| Formula | System | Theory | Remark | Result |
|---|---|---|---|---|
| Zn-Si co-doped wurtzite AlN with 16.7% Zn and 16.7% Si on the cation sites | stress-free, one quasi-random Al32Zn8Si8N48 cell, lowest unconstrained path found for polarization reversal in 48 formula units | r²SCAN+rVV10 | - | volume per cation site (at the transition state) 21.13 Å³; c/a ratio (at the transition state) 1.633; calculated band gap (at the transition state) 2.77 eV |
| wurtzite GaN containing 8.33 at.% boron relative to total cations | (0001) film at +3% biaxial strain, one quasi-random Ga44B4N48 cell, lowest unconstrained path found for polarization reversal in 48 formula units | r²SCAN+rVV10 | - | volume per cation site (at the transition state) 22.81 Å³; c/a ratio (at the transition state) 1.579; calculated band gap (at the transition state) 2.14 eV |
| monoclinic ZrO2, space group P21/c, doped with yttrium (6.25% of cation sites) and containing 1.56% compensating oxygen vacancies | clamped to the polar phase's (111) plane at +2% biaxial strain, in its own lowest orientation, one quasi-random Zr30Y2O63 cell | r²SCAN+rVV10 | - | volume per cation site 34.33 Å³; mean in-plane stress (positive if tensile) -2.3 GPa |
| tetragonal (P42/nmc) ZrO2 doped with Si on 3.12% of the cation sites, plus uncompensated vacancies on 3.12% of the O sites | stress-free, one quasi-random Zr31SiO62 cell | r²SCAN+rVV10 | - | volume per cation site 33.23 Å³ |
| tetragonal HfO2:Si (P42/nmc, Si at 6.25% of cations) | clamped to the polar phase's (001) plane at +1% biaxial strain, in its own lowest orientation, one quasi-random Hf30Si2O64 cell | r²SCAN+rVV10 | the tetragonal cell is distorted, and is tetragonal only on average | volume per cation site 33.48 Å³; mean in-plane stress (positive if tensile) 2.6 GPa |
| polar orthorhombic (Pca21) HfO2 | (001) film at 0% biaxial strain, uniform polarization reversal with the polar and spacer layers swapping roles | r²SCAN+rVV10 | - | volume per cation site (at the transition state) 33.18 Å³; calculated band gap (at the transition state) 5.30 eV |
| wurtzite GaN | (0001) film at -1% biaxial strain, lowest unconstrained path found for polarization reversal in 48 formula units | r²SCAN+rVV10 | - | volume per cation site (at the transition state) 22.71 Å³; c/a ratio (at the transition state) 1.686; calculated band gap (at the transition state) 2.37 eV |
| polar orthorhombic (Pca21) ZrO2 with Sc on 6.25% of the cation sites and compensating vacancies on 1.56% of the O sites | (111) film at -3% biaxial strain, one quasi-random Zr30Sc2O63 cell, uniform polarization reversal with the polar and spacer layers swapping roles | r²SCAN+rVV10 | - | volume per cation site (at the transition state) 33.02 Å³; calculated band gap (at the transition state) 4.03 eV |
| beryllium-doped cubic rocksalt AlN (12.5% of cation sites) with a compensating nitrogen deficiency of 4.17% of the N sites | stress-free, one quasi-random Al42Be6N46 cell | r²SCAN+rVV10 | - | volume per cation site 16.30 Å³ |
| rock salt Al0.67Sc0.33N with Gd on 4.17% of the cation sites | stress-free, one quasi-random Al30Sc16Gd2N48 cell | r²SCAN+rVV10 | - | volume per cation site 19.39 Å³ |
| wurtzite Al0.75Sc0.25N containing 8.33 at.% boron relative to total cations | (0001) film at +2% biaxial strain, one quasi-random Al32Sc12B4N48 cell, uniform polarization reversal through the layered hexagonal structure | r²SCAN+rVV10 | - | volume per cation site (at the transition state) 20.61 Å³; c/a ratio (at the transition state) 1.361; calculated band gap (at the transition state) 2.02 eV |
| ZrO2 (polar orthorhombic, Pca2_1) co-doped with Gd on 12.5% and Si on 6.25% of cation sites, with charge-compensating vacancies on 3.12% of the O sublattice | stress-free, one quasi-random Zr26Gd4Si2O62 cell | r²SCAN+rVV10 | the polar phase is strongly distorted | volume per cation site 34.43 Å³; mean polar displacement of the anions from their fluorite sites 0.228 Å |
| layered hexagonal (held flat) Al0.67Sc0.33N with Lu on 8.33% of the cation sites | stress-free, one quasi-random Al28Sc16Lu4N48 cell | r²SCAN+rVV10 | - | volume per cation site 22.79 Å³; c/a ratio 1.251 |
| Hf0.5Zr0.5O2:Nb,N (antipolar Pbca, Nb = 6.25% of cations, N = 3.12% of anions) | stress-free, one quasi-random Hf15Zr15Nb2O62N2 cell | r²SCAN+rVV10 | - | volume per cation site 33.15 Å³ |
| wurtzite ZnO containing 16.7 at.% magnesium relative to total cations | (0001) film at -2% biaxial strain, one quasi-random Zn40Mg8O48 cell, lowest unconstrained path found for polarization reversal in 48 formula units | r²SCAN+rVV10 | - | volume per cation site (at the transition state) 23.51 Å³; c/a ratio (at the transition state) 1.709; calculated band gap (at the transition state) 1.58 eV |
| La-doped wurtzite AlN with La on 16.7% of cation sites, filling adjacent (0001) planes one after another | stress-free, Al40La8N48 cell, uniform polarization reversal through the layered hexagonal structure | r²SCAN+rVV10 | - | volume per cation site (at the transition state) 23.58 Å³; c/a ratio (at the transition state) 1.314; calculated band gap (at the transition state) 0.95 eV |
| Sc-doped polar orthorhombic Hf0.5Zr0.5O2 (Pca2₁) with Sc on 6.25% of cation sites and charge-compensating vacancies on 1.56% of O sites | (111) film at -3% biaxial strain, one quasi-random Hf15Zr15Sc2O63 cell, uniform polarization reversal through the tetragonal structure | r²SCAN+rVV10 | - | volume per cation site (at the transition state) 32.85 Å³; calculated band gap (at the transition state) 4.26 eV |
| Mg-doped polar orthorhombic ZrO2 (Pca2₁) with Mg on 3.12% of cation sites and charge-compensating vacancies on 1.56% of O sites | (111) film at +3% biaxial strain, one quasi-random Zr31MgO63 cell | r²SCAN+rVV10 | the polar phase is strongly distorted | volume per cation site 34.93 Å³; mean polar displacement of the anions from their fluorite sites 0.217 Å; mean in-plane stress (positive if tensile) 7.8 GPa |
| tetragonal (P42/nmc) ZrO2 co-doped with 6.25 at.% Lu and 6.25 at.% Nb (cation basis) | stress-free, one quasi-random Zr28Lu2Nb2O64 cell | r²SCAN+rVV10 | - | volume per cation site 33.65 Å³ |
| wurtzite AlN with Zn on 8.33% of the cation sites and Hf on 8.33% of the cation sites | (0001) film at +3% biaxial strain, one quasi-random Al40Zn4Hf4N48 cell | r²SCAN+rVV10 | - | volume per cation site 22.44 Å³; c/a ratio 1.501; mean internal parameter u 0.3961; mean in-plane stress (positive if tensile) 11.2 GPa |
| Ca-Hf co-doped wurtzite GaN with 16.7% Ca and 16.7% Hf on the cation sites | stress-free, one quasi-random Ga32Ca8Hf8N48 cell, lowest unconstrained path found for polarization reversal in 48 formula units | r²SCAN+rVV10 | - | volume per cation site (at the transition state) 26.32 Å³; c/a ratio (at the transition state) 1.627; calculated band gap (at the transition state) 1.99 eV |
| Ca-Ti co-doped wurtzite GaN with 12.5% Ca and 12.5% Ti on the cation sites | stress-free, one quasi-random Ga36Ca6Ti6N48 cell, lowest unconstrained path found for polarization reversal in 48 formula units | r²SCAN+rVV10 | - | volume per cation site (at the transition state) 24.58 Å³; c/a ratio (at the transition state) 1.598; calculated band gap (at the transition state) 1.84 eV |
| B1-phase Al0.83Sc0.17N with Lu occupying 8.33% of cation sites | stress-free, one quasi-random Al36Sc8Lu4N48 cell | r²SCAN+rVV10 | - | volume per cation site 18.51 Å³ |
| non-polar orthorhombic (Pbcn) HfO2 with Zr on 50% of the cation sites, with the dopants filling adjacent cation planes in turn, normal to the polar phase's c axis | stress-free, Hf16Zr16O64 cell | r²SCAN+rVV10 | - | volume per cation site 36.68 Å³ |
| zincblende GaN with 25% Sc cation substitution | stress-free, one quasi-random Ga36Sc12N48 cell | r²SCAN+rVV10 | - | volume per cation site 24.07 Å³ |
| ZrO2 in the polar orthorhombic Pca2_1 structure with Nb replacing 12.5% of the cations and 3.12% of the cation sites left empty for charge compensation | stress-free, one quasi-random Zr27Nb4O64 cell | r²SCAN+rVV10 | - | volume per cation site 33.58 Å³; mean polar displacement of the anions from their fluorite sites 0.296 Å |
| rock-salt AlN co-doped with 4.17 at.% Ca and 2.08 at.% Ta (cation basis) | stress-free, one quasi-random Al45Ca2TaN48 cell | r²SCAN+rVV10 | - | volume per cation site 17.07 Å³ |
| wurtzite AlN with Y on 16.7% of the cation sites, with the dopants filling adjacent basal planes in turn | stress-free, Al40Y8N48 cell, uniform polarization reversal through the layered hexagonal structure | r²SCAN+rVV10 | - | volume per cation site (at the transition state) 22.06 Å³; c/a ratio (at the transition state) 1.241; calculated band gap (at the transition state) 2.87 eV |
| Pca2₁ Hf0.25Zr0.75O2 with an uncompensated oxygen-vacancy concentration of 1.56% of the O sublattice | stress-free, one quasi-random Zr24Hf8O63 cell, lowest unconstrained path found for polarization reversal in 32 formula units | r²SCAN+rVV10 | - | volume per cation site (at the transition state) 33.69 Å³; calculated band gap (at the transition state) 1.66 eV |
| Gd-doped polar orthorhombic ZrO2 (Pca2₁) with Gd on 6.25% of cation sites and charge-compensating vacancies on 1.56% of O sites | (111) film at 0% biaxial strain, one quasi-random Zr30Gd2O63 cell, uniform polarization reversal with the polar and spacer layers swapping roles | r²SCAN+rVV10 | 4f levels left out | volume per cation site (at the transition state) 34.35 Å³; calculated band gap (at the transition state) 4.31 eV |
| Ga-Gd co-doped wurtzite AlN with 12.5% Ga and 12.5% Gd on the cation sites | stress-free, one quasi-random Al36Ga6Gd6N48 cell | r²SCAN+rVV10 | - | volume per cation site 22.70 Å³; c/a ratio 1.595; mean internal parameter u 0.3827 |
| vanadium- and nitrogen-doped tetragonal Hf0.5Zr0.5O2 (space group P42/nmc) with V on 6.25% of the cation sites and N on 3.12% of the anion sites | stress-free, one quasi-random Hf15Zr15V2O62N2 cell | r²SCAN+rVV10 | - | volume per cation site 33.31 Å³ |